First-principles data

compound; symmetry; case; theory; theoretical minimum vertical band gap [eV]
triclinic Ga2Zn3CdAg2S8; P1, triclinic; at 8 GPa; r2SCAN; 2.332